First-principles data

Calculations on orthorhombic BaInSb in Cmc2_1 with HISS+SOC yield a calculated band gap of 0.3 eV. With hybrid DFT (HSE06), we obtain for orthorhombic YMnNiGe2 in F222 a calculated band gap of 0.0 eV.